When Mo2ZrHfS8 (Pm) is calculated with r²SCAN+rVV10 (remark: doubtful: it includes the strain energy of another functional's geometry), the E_mix (ref. ZrMoS4 and HfMoS4, both R3m) is 0.085 meV atom⁻¹.